{"formula": "amorphous SiO2 with 4.1×10¹⁴ OH/cm²", "case": "reaction toluidine → C7H8N* + H* (by N-H scission, opening one of the surface's Si-O bonds; toluidine = p-toluidine), at a gas pressure of 10 Pa, in a 1.45 nm² simulation cell", "xc": "transition-state theory on r²SCAN+rVV10", "remark": "this method missed its lab check on sticking probabilities; one patch of a glass that a learned potential made; the product can fall back, so it assumes a further step that takes 1 s; the slab has a lower form; with estimated vibrations", "lg(r_net / s⁻¹) per site, competing pathways excluded, T = 150 °C": -11.5, "lg(r_net / s⁻¹) per site, competing pathways excluded, T = 250 °C": -12.2, "lg(r_net / s⁻¹) per site, competing pathways excluded, T = 350 °C": -12.7, "lg(r_net / s⁻¹) per site, competing pathways excluded, T = 450 °C": -13.0}